Computed values

compound  case  method  remark  distance from the emptied site to the nearest Ta (after relaxation) [Å]  distance from the emptied site to the nearest Sc (after relaxation) [Å]  distance from the emptied site to the nearest N (after relaxation) [Å]  distance from the emptied site to the nearest Al (after relaxation) [Å]  distance from the moved N to the nearest Ta (after relaxation) [Å]  distance from the moved N to the nearest N (after relaxation) [Å]
a shorted capacitor of wurtzite Al0.67Sc0.33N (0001) between Ta-ended TaN(111) electrodes  8 cation planes thick, ordered alloy with zigzag chains of the rarer cation, rock-salt TaN strained to fit the film, abrupt single-domain model, polarized from bottom to top, with one N moved from the film's outermost layer into the electrode at the top interface, one per 55 Å², neutral cell  r2SCAN+rVV10  not checked against measurements; the electrode is strained by up to 5.4%; an electrode reconstructed; the defect may be spread over several sites  2.93  2.09  2.85  1.68  2.00  2.57